Computed values

According to GGA-PBE, a neutral Nb vacancy (V_{Nb}) in NbSi₂ (niobium disilicide) in P3₂12 (supercell size: 27 atoms) has a mean outward shift of the defect site's first shell of neighbours of -0.062 Å and a largest shift of a host atom of 0.155 Å.